First-principles data

Compound  Case  Functional  Remark  Result
Nb-doped Cu Σ5 (210)[001] symmetric tilt grain boundary (fcc)  one segregated atom for every 0.86 nm² of boundary  GGA-PBEsol  only its sign in r2SCAN was checked against measurements  Rice-Wang change in the work of separation per solute atom (negative if embrittling) (solute at its most stable site on either fracture surface) 0.20 eV
Pb impurity at the Sigma 3 (112) symmetric tilt boundary about [1-10] in bcc Mo  one segregated atom for every 0.73 nm² of boundary  RPBE  only its sign in r2SCAN was checked against measurements  Rice-Wang change in the work of separation per solute atom (negative if embrittling) (solute at its most stable site on either fracture surface) -3.30 eV
Sn_Cu substitution at the CSL Σ5 (310)[001] symmetric tilt boundary in θ CuAl2  one segregated atom for every 0.91 nm² of boundary  GGA-PBEsol  not checked against measurements  Rice-Wang change in the work of separation per solute atom (negative if embrittling) (solute at its most stable site on either fracture surface) -2.13 eV
Cu replacing Sc at the coincidence interface between Al3Sc(111) and Ti(0001)  solute coverage 1 atom per 0.87 nm², 1:4 coincidence cell, 0° rotation, Ti strained -1.6% and -1.6%  RPBE  the same calculation in r2SCAN missed its lab check; an idealized interface, with no sites tried inside the Ti; the conductor would break within itself first  Rice-Wang change in the work of separation per solute atom (negative if embrittling) (solute on the Ti fracture surface) 1.19 eV
W at a Ni site of the [001] Σ5 (310) symmetric tilt grain boundary in C1 (CaF2-type) NiSi2  one segregated atom for every 0.92 nm² of boundary  GGA-PBEsol  not checked against measurements; may depend strongly on the coverage; the fracture surfaces are metastable; the cut leaves faces that lie above the crystal's plain ones  Rice-Wang change in the work of separation per solute atom (negative if embrittling) (solute left where the cleavage finds it) 0.45 eV
N at the Σ9 (114)[1-10] symmetric tilt grain boundary in bcc W  one solute atom per 0.85 nm²  GGA-PBEsol  only its sign in r2SCAN was checked against measurements  Rice-Wang change in the work of separation per solute atom (negative if embrittling) (solute left where the cleavage finds it) -0.57 eV
Br at the coincidence interface of Mo(001) with TiN(001)  one solute atom per 0.79 nm², matched at 8:9 surface cells, rotated by 45°, TiN strained by -0.7% and -0.7%  GGA-PBEsol  the same calculation in r2SCAN missed its lab check; an idealized interface, with no sites tried inside the TiN  Rice-Wang change in the work of separation per solute atom (negative if embrittling) (solute on the Mo fracture surface) -3.64 eV
Sn at the Σ5 (001) twist grain boundary in fcc Rh  one segregated atom for every 0.72 nm² of boundary  RPBE  only its sign in r2SCAN was checked against measurements  Rice-Wang change in the work of separation per solute atom (negative if embrittling) (solute at its most stable site on either fracture surface) -0.81 eV
S substituting for Ni at the coincidence interface of Si-terminated NiSi2(111) with N-terminated TiN(111)  0.88 nm² of interface per solute atom, surface cell ratio 7:12, relative rotation 10.9°, residual TiN strain -2.8% / -2.8%  RPBE  the same calculation in r2SCAN missed its lab check; an idealized interface, with no sites tried inside the TiN; the fracture surfaces are metastable; the conductor would break within itself first  Rice-Wang change in the work of separation per solute atom (negative if embrittling) (solute on the NiSi2 fracture surface) -2.23 eV
Si substituting for Ta at the (10-11) twin boundary in WC-type TaN  one solute atom per 0.90 nm²  GGA-PBEsol  not checked against measurements  Rice-Wang change in the work of separation per solute atom (negative if embrittling) (solute at its most stable site on either fracture surface) -2.60 eV
Bi at the coincidence interface of Cu(111) with N-terminated wurtzite AlN(000-1)  one solute atom per 0.72 nm², matched at 13:9 surface cells, rotated by 13.9°, AlN strained by -2.2% and -2.2%  RPBE  the same calculation in r2SCAN missed its lab check; an idealized interface, with no sites tried inside the AlN; the cell's two interfaces act on each other across the thin layer; may depend strongly on the coverage; the fracture surfaces are metastable; the conductor would break within itself first; includes a transfer of charge that parted faces wouldn't have  Rice-Wang change in the work of separation per solute atom (negative if embrittling) (solute on the AlN fracture surface) -3.41 eV
Ru substituting for Ti at the coincidence interface of C54 TiSi2(001) with Ru(0001)  one impurity atom per 0.79 nm², supercell of 1:3 surface unit cells, 29.9° in-plane rotation, 2% and 1.4% strain applied to ruthenium, indexed with a < b < c  r²SCAN  this method missed its lab check; an idealized interface, with no sites tried inside the Ru; the conductor would break within itself first  Rice-Wang change in the work of separation per solute atom (negative if embrittling) (solute on the Ru fracture surface) 2.81 eV; change in the work of separation per area (solute on the Ru fracture surface) 0.57 J/m²
Cr at the coincidence interface of Ru(0001) with β-Si3N4(0001)  one solute atom per 1.58 nm², matched at 25:3 surface cells, rotated by 30°, Si3N4 strained by 2.6% and 2.6%  GGA-PBEsol  the same calculation in r2SCAN missed its lab check; an idealized interface, with no sites tried inside the Si3N4; the fracture surfaces are metastable; includes a transfer of charge that parted faces wouldn't have  Rice-Wang change in the work of separation per solute atom (negative if embrittling) (solute on the Si3N4 fracture surface) 0.72 eV
Ge at the coincidence interface of Ir(111) with O-terminated α-quartz SiO2(0001)  one solute atom per 0.83 nm², matched at 13:4 surface cells, rotated by 13.9°, SiO2 strained by -0.4% and -0.4%  GGA-PBEsol  the same calculation in r2SCAN missed its lab check; an idealized interface, with no sites tried inside the SiO2; the partner has distorted; may depend strongly on the coverage; the fracture surfaces are metastable; the bare oxygen-rich face may have a lower form  Rice-Wang change in the work of separation per solute atom (negative if embrittling) (solute on the Ir fracture surface) -0.05 eV
Sn substituting for Rh at the Σ3 (111)[1-10] symmetric tilt grain boundary in CsCl-type RhAl  one solute atom per 0.61 nm²  r²SCAN  not checked against measurements; the fracture surfaces are metastable  Rice-Wang change in the work of separation per solute atom (negative if embrittling) (solute at its most stable site on either fracture surface) -2.84 eV; change in the work of separation per area (solute at its most stable site on either fracture surface) -0.74 J/m²; free-surface segregation energy from a substitutional site in bulk RhAl (negative if bound) (solute at its most stable site on either fracture surface) -5.30 eV
Cu-for-Ti substitution at the Σ = 5 (210)[001] symmetric tilt GB in rock-salt-structured TiN  one segregated atom for every 0.80 nm² of boundary  GGA-PBEsol  not checked against measurements  Rice-Wang change in the work of separation per solute atom (negative if embrittling) (solute left where the cleavage finds it) -0.41 eV
Y at the coincidence interface of Cu(111) with β-Si3N4(0001)  one solute atom per 0.50 nm², matched at 9:1 surface cells, rotated by 0°, Si3N4 strained by -0.3% and -0.3%  RPBE  the same calculation in r2SCAN missed its lab check; an idealized interface, with no sites tried inside the Si3N4; the conductor would break within itself first; the fracture surfaces are metastable; includes a transfer of charge that parted faces wouldn't have  Rice-Wang change in the work of separation per solute atom (negative if embrittling) (solute on the Si3N4 fracture surface) -0.67 eV
substitutional Zr on Ti sites at the (113) twin boundary of C54-TiSi2  one solute atom per 0.72 nm², Miller indices for the setting with short a, intermediate b and long c  r²SCAN  not checked against measurements; the fracture surfaces are metastable  Rice-Wang change in the work of separation per solute atom (negative if embrittling) (solute at its most stable site on either fracture surface) -0.27 eV; change in the work of separation per area (solute at its most stable site on either fracture surface) -0.06 J/m²; free-surface segregation energy from a substitutional site in bulk TiSi2 (negative if bound) (solute at its most stable site on either fracture surface) -0.71 eV
S segregated to the coincidence interface between Ru(0001) and N-terminated wurtzite AlN(000-1)  0.76 nm² of interface per solute atom, surface cell ratio 4:3, relative rotation 30°, residual AlN strain 0.5% / 0.5%  GGA-PBEsol  the same calculation in r2SCAN missed its lab check; an idealized interface, with no sites tried inside the AlN; includes a transfer of charge that parted faces wouldn't have  Rice-Wang change in the work of separation per solute atom (negative if embrittling) (solute on the AlN fracture surface) -2.03 eV
Mg-doped Ir Σ5 (310)[001] symmetric tilt grain boundary (fcc)  one segregated atom for every 0.94 nm² of boundary  GGA-PBEsol  only its sign in r2SCAN was checked against measurements  Rice-Wang change in the work of separation per solute atom (negative if embrittling) (solute left where the cleavage finds it) -0.20 eV
chromium at the coincidence-lattice interface of copper (111) with the nitrogen-terminated (0001) face of WC-type TaN  0.66 nm² of interface per solute atom, surface cell ratio 4:3, relative rotation 30°, residual TaN strain -0.6% / -0.6%  RPBE  the same calculation in r2SCAN missed its lab check; an idealized interface, with no sites tried inside the TaN; the two sides sheared, so it depends on the coverage; the fracture surfaces are metastable  Rice-Wang change in the work of separation per solute atom (negative if embrittling) (solute on the TaN fracture surface) -0.36 eV
Al substituting for Mo at the coincidence interface of tetragonal MoSi2(110) with bilayer graphene  1 solute per 0.71 nm², 4:13 surface-cell coincidence, twist 13.9°, graphene strain 2.1% and 1.8%  rev-vdW-DF2  the same calculation in r2SCAN missed its lab check; an idealized interface, with no sites tried inside the graphene  Rice-Wang change in the work of separation per solute atom (negative if embrittling) (solute on the MoSi2 fracture surface) -0.12 eV
bismuth at the coincidence boundary joining the (110) planes of molybdenum and body-centred cubic tantalum  solute coverage 1 atom per 0.63 nm², 9:8 coincidence cell, 19.5° rotation, Ta strained 1.1% and 1.1%  r²SCAN  this method missed its lab check; an idealized interface, with no sites tried inside the Ta; an atom of the conductor has entered the other material  Rice-Wang change in the work of separation per solute atom (negative if embrittling) (solute on the Mo fracture surface) -4.92 eV; change in the work of separation per area (solute on the Mo fracture surface) -1.25 J/m²
Ge substituting for Al at the Σ3 (111)[1-10] symmetric tilt grain boundary in RuAl with the CsCl structure  one segregated atom for every 0.62 nm² of boundary  RPBE  not checked against measurements; the fracture surfaces are metastable  Rice-Wang change in the work of separation per solute atom (negative if embrittling) (solute left where the cleavage finds it) -0.61 eV